When an In(Ga) center in Ga3InN4 in Cm (site 2a at 0.75 0 0.09, in equilibrium with the phases into which the crystal would decompose) is calculated with r2SCAN with HSE06 band edges, the formation energy ΔE_f with the Fermi level at the center of the bandgap is 0.05 eV. When a H(i) center in AsSbSnZn in Cc (in the growth that favours it most) is calculated with r2SCAN+rVV10 with HSE06 band edges (remark: further charges may be stable), the formation energy ΔE_f with the Fermi level at the center of the bandgap is 1.66 eV. When a V(Cu) center in CdCu2Se2SiTe2 in Fmm2 (in the growth that favours it most) is calculated with r2SCAN+rVV10 with HSE06 band edges, the formation energy ΔE_f with the Fermi level at the center of the bandgap is -0.04 eV. We ran r2SCAN with HSE06 band edges on Bi on S's site in AgBiS2 in R-3m (in the growth that favours it most) (remark: further charges may be stable) and found that its formation energy ΔE_f with the Fermi level at the center of the bandgap is 1.98 eV. We ran r2SCAN+rVV10 with HSE06 band edges on an Y(i) center in Au3Bi4Y3 in I-43d (in the growth that favours it most) (remark: further charges may be stable) and found that its formation energy ΔE_f with the Fermi level at the center of the bandgap is 4.20 eV. When a Zr(i) center in OTeZr in P4/nmm (in the growth that favours it most) is calculated with r2SCAN+rVV10 with HSE06 band edges (remark: further charges may be stable), the formation energy ΔE_f with the Fermi level at the center of the bandgap is 2.52 eV. When a Cu(Si) center in CuLa3Se7Si in P63 (in the growth that favours it most) is calculated with r2SCAN+rVV10 with HSE06 band edges (remark: further charges may be stable), the formation energy ΔE_f with the Fermi level at the center of the bandgap is 0.69 eV. We ran r2SCAN+rVV10 with HSE06 band edges on a S(Se) center in Ge4S3Se in P-1 (in the growth that favours it most) and found that its formation energy ΔE_f with the Fermi level at the center of the bandgap is -0.04 eV.